According to r²SCAN with spin–orbit coupling, electron transport in tetragonal Cd1 N2 Si1 (I-42d) has a Seebeck coefficient S at T = 600 K and doping concentration 1e+18 cm⁻³ of -438 uV/K, a Seebeck coefficient S at T = 600 K and doping concentration 1e+19 cm⁻³ of -246 uV/K and a Seebeck coefficient S at T = 600 K and doping concentration 1e+20 cm⁻³ of -90 uV/K.
At the r2SCAN level, monoclinic Cu1 S2 Tb1 (P2$_{1}$/c) shows a static relative permittivity of 18.
At the r²SCAN+rVV10 level, orthorhombic Cd1 Hg2 Se1 Te2 (Cmc2$_{1}$) shows a ΔE$_{f}$ of -0.3 eV per atom.
At the r²SCAN+U level, monoclinic In1 Mo1 O4 (P2$_{1}$/c) (at T = 600 K) shows an intragranular κ$_{lat}$ along the a axis (grain size 100 nm) of 2.0 W m⁻¹ K⁻¹, a κ$_{L}$ along b in a single 100 nm grain of 3.0 W m⁻¹ K⁻¹ and a κ$_{L}$ ∥ c (within one 100 nm grain) of 2.6 W m⁻¹ K⁻¹.
At the r²SCAN+U level, rhombohedral Hf4 Mn1 O24 P6 (R-3) (at T = 300 K) shows a κ$_{lat}$ (a axis) of 1.5 W m⁻¹ K⁻¹, a b-axis lattice thermal conductivity of 1.5 W m⁻¹ K⁻¹ and a lattice thermal conductivity κ$_{l}$ in the c direction of 1.2 W m⁻¹ K⁻¹.
At the r2SCAN level, rhombohedral Bi1 Na1 O6 Sr3 (R-3c) shows a one-dimensional r.m.s. amplitude of vibration of sodium atoms at 298 K of 0.107 Å, a one-dimensional r.m.s. amplitude of vibration of strontium atoms at 298 K of 0.082 Å, a one-dimensional r.m.s. amplitude of vibration of bismuth atoms at 298 K of 0.060 Å and a one-dimensional r.m.s. amplitude of vibration of oxygen atoms at 298 K of 0.095 Å.
According to r²SCAN with spin–orbit coupling, holes in trigonal Ge3 Se2 Te1 (P3m1) (remark: The undoped crystal's own electrons and holes change the coefficient by 10 μV/K or more up to 10¹⁸ per cm³ at 600 K and up to 10¹⁹ at 900 K, and the second set's often at heavier doping and lower temperature too. Those values, of which some even have their sign reversed, hang on the gap, and on giving electrons and holes the same relaxation time. r2SCAN usually makes a gap too narrow. HSE06 gives these bands a gap of 0.55 eV) has a (S²σ/τ)_max at room temperature subject to abs(S) ≥ 100 μV/K of 9.5 ×10¹⁰ W/(m K² s).
According to r²SCAN with spin–orbit coupling, holes in TaO2 (I41/a) (remark: The undoped crystal's own electrons and holes change the coefficient by 10 μV/K or more up to 10¹⁸ per cm³ at 300 K, up to 10²⁰ at 600 K and up to 10²⁰ at 900 K, and the second set's often at heavier doping and lower temperature too. Those values, of which some even have their sign reversed, hang on the gap, and on giving electrons and holes the same relaxation time. r2SCAN usually makes a gap too narrow. HSE06 gives these bands a gap of 1.07 eV) has a maximum S²σ/τ at room temperature of 12 ×10¹⁰ W/(m K² s), a maximum S²σ/τ at 600 K of 21 ×10¹⁰ W/(m K² s) and a maximum S²σ/τ at 900 K of 26 ×10¹⁰ W/(m K² s).
At the r2SCAN level, monoclinic Ag1 F4 Sr1 (C2/m) (at T = 300 K) shows a phonon frequency at which cumulative κ$_{lat}$ reaches 50% of the total of 49 cm^-1 and a phonon frequency at which cumulative κ$_{lat}$ reaches 90% of the total of 191 cm^-1.
At the r²SCAN+rVV10 level, Sr2MgSbAs (Cmc21) (at 600 K) shows an intragranular κ$_{lat}$ along the a axis (grain size 100 nm) of 1.5 W m⁻¹ K⁻¹, a κ$_{L}$ along b in a single 100 nm grain of 0.77 W m⁻¹ K⁻¹ and a κ$_{L}$ ∥ c (within one 100 nm grain) of 1.1 W m⁻¹ K⁻¹.
At the r2SCAN level, BaRuIrO6 (P312) shows a phonon free energy at 50 K of 65 meV/atom, a phonon free energy at 100 K of 62 meV/atom, a phonon free energy at 200 K of 51 meV/atom, a phonon free energy at 298 K of 33 meV/atom, a phonon free energy at 600 K of -59 meV/atom and a phonon free energy at 1000 K of -237 meV/atom.
According to r²SCAN+U, monoclinic Fe2 O13 Ru2 Sr8 (C2/m) (at T = 600 K) has a κ$_{lat}$ (a axis) of 1.9 W m⁻¹ K⁻¹, a b-axis lattice thermal conductivity of 2.2 W m⁻¹ K⁻¹ and a lattice thermal conductivity κ$_{l}$ in the c direction of 2.1 W m⁻¹ K⁻¹.
At the r2SCAN level, iridarsenite (iridium diarsenide) shows an rms displacement of Ir along the a axis at 298 K of 0.051 Å, an RMS atomic displacement (Ir, b axis, 298 K) of 0.049 Å, a u$_{rms}$,∥c(Ir, 298 K) of 0.049 Å, an rms displacement of As along the a axis at 298 K of 0.058 Å, an RMS atomic displacement (As, b axis, 298 K) of 0.056 Å and a u$_{rms}$,∥c(As, 298 K) of 0.057 Å.
At the r2SCAN level, tetragonal ordered CuGa$_{0.5}$Al$_{0.5}$Se$_{2}$ (I-4) shows a static relative permittivity of 10.
According to r2SCAN, NaSr3TaO6 (R-3c) has a shortest Ta–O bond length of 2.00 Å, a shortest Na–O bond length of 2.39 Å and a shortest Sr–O bond length of 2.52 Å.
According to r2SCAN, ZrNi4P2 (P42/mnm) has a plasma energy ħω_p along a of 3.2 eV and a ħω_p,c of 3.6 eV.
At the r²SCAN with spin–orbit coupling level, holes in tetragonal Ag1 Cd2 Ga1 S4 (I-42m) shows a Seebeck coefficient S at T = 600 K and doping concentration 1e+18 cm⁻³ of 745 uV/K, a Seebeck coefficient S at T = 600 K and doping concentration 1e+19 cm⁻³ of 547 uV/K, a Seebeck coefficient S at T = 600 K and doping concentration 1e+20 cm⁻³ of 353 uV/K and a Seebeck coefficient S at T = 600 K and doping concentration 1e+21 cm⁻³ of 174 uV/K.
At the r²SCAN with spin–orbit coupling level, holes in LaGaO3 (Imma) shows a maximum S²σ/τ at room temperature of 50 ×10¹⁰ W/(m K² s), a maximum S²σ/τ at 600 K of 76 ×10¹⁰ W/(m K² s) and a maximum S²σ/τ at 900 K of 85 ×10¹⁰ W/(m K² s).
At the r2SCAN level, orthorhombic O4 Pr4 Se3 (Amm2) shows a one-dimensional r.m.s. amplitude of vibration of praseodymium atoms at 0 K of 0.033 Å, a one-dimensional r.m.s. amplitude of vibration of oxygen atoms at 0 K of 0.055 Å and a one-dimensional r.m.s. amplitude of vibration of selenium atoms at 0 K of 0.045 Å.
According to r²SCAN+rVV10 and r²SCAN, rhombohedral ordered Cd$_{0.8}$Zn$_{0.2}$Te (R3m) has a maximum longitudinal piezoelectric stress coefficient of 0.07 C m⁻², a largest longitudinal piezoelectric charge coefficient of 1.7 pC/N, a largest shear piezoelectric modulus d of 3.0 pC/N, a magnitude of d$_{h}$ of 0.2 pC/N, a maximum g$_{33}$ over all directions of 18.7 mV m/N and a highest thickness coupling coefficient k_t² of 0.1 %.
According to r2SCAN, brannerite-type zinc metavanadate has a powder SHG coefficient of 0.00 pm/V and a largest nonlinear optical coefficient d with fundamental and second harmonic polarised in the same direction of 0.00 pm/V.
According to r2SCAN, AgAuF6 (P312) (remark: signs depend on the cell's orientation) has a piezoelectric modulus e$_{14}$ of 0.14 C m⁻² and a piezoelectric modulus e$_{22}$ of -0.08 C m⁻².
At the r2SCAN level, monoclinic P2 S7 Zn2 (C2) (at T = 600 K) shows a lattice component of thermal conductivity (κ$_{l}$) of 2.3 W m⁻¹ K⁻¹, an isotopically pure lattice thermal conductivity of 2.3 W m⁻¹ K⁻¹, a phonon thermal conductivity for a grain size of 100 nm of 1.6 W m⁻¹ K⁻¹, a lattice thermal diffusivity of 1.3 mm²/s, an isochoric heat capacity Cv of 1.83 MJ/(m³ K) and an anharmonic linewidth/frequency (heat-capacity-weighted, %) of 4.5.
According to r2SCAN, orthorhombic Ge1 O8 Ti3 (C222) has a C11 of 321 GPa, a C12 of 150 GPa, a C13 of 185 GPa, a C22 of 233 GPa, a C23 of 150 GPa and a C33 of 322 GPa.
At the r2SCAN level, 4H-AlN (P63mc) (at 600 K) shows a frequency below which phonons contribute 50% of κ$_{L}$ in 100 nm grains of 275 cm^-1 and a frequency below which phonons contribute 90% of κ$_{L}$ in 100 nm grains of 487 cm^-1.
At the r²SCAN+U and HSE06 level, monoclinic Ag1 Mo3 O14 P2 (P2$_{1}$/m) shows a max. polar LO freq. of 1215 cm^-1.
According to HSE06 with spin–orbit coupling, monoclinic Ba3 Ca2 Sr1 Te6 (C2/m) has an intrinsic σ/τ at 900 K of 4.4e-05 ×10¹⁸ per Ω m s.
According to HSE06 with spin–orbit coupling, electron transport in hexagonal tripotassium arsenide (P6$_{3}$/mmc) has a Seebeck coefficient S at T = 600 K and doping concentration 1e+18 cm⁻³ of -351 uV/K, a Seebeck coefficient S at T = 600 K and doping concentration 1e+19 cm⁻³ of -171 uV/K and a Seebeck coefficient S at T = 600 K and doping concentration 1e+20 cm⁻³ of -57 uV/K.
According to r2SCAN, elpasolite K$_{2}$NaScF$_{6}$ has a convex hull distance ΔE$_{hull}$ of 0.0 meV/atom, a cohesive energy (E$_{coh}$) of 4.79 eV per atom and a density ρ of 2.88 g cm⁻³.
At the r²SCAN and r²SCAN+rVV10 level, Mg2Cd2Te3Se (C2) (remark: signs depend on the cell's orientation) shows a linear electro-optic coefficient r$_{61}$ of 2.86 pm/V, a linear electro-optic coefficient r$_{32}$ of -2.74 pm/V, a linear electro-optic coefficient r$_{43}$ of -2.69 pm/V, a linear electro-optic coefficient r$_{12}$ of 2.53 pm/V, a linear electro-optic coefficient r$_{41}$ of -2.01 pm/V and a linear electro-optic coefficient r$_{52}$ of -1.78 pm/V.
According to r2SCAN, YB4 (P4/mbm) has a one-dimensional r.m.s. amplitude of vibration of yttrium atoms at 298 K of 0.062 Å and a one-dimensional r.m.s. amplitude of vibration of boron atoms at 298 K of 0.062 Å.
According to r2SCAN, tetragonal Al1 Bi1 Hf2 Pt2 (I-42d) (remark: without LO-TO splitting) has a highest phonon wavenumber at q = 0 (without LO–TO splitting) of 299 cm^-1.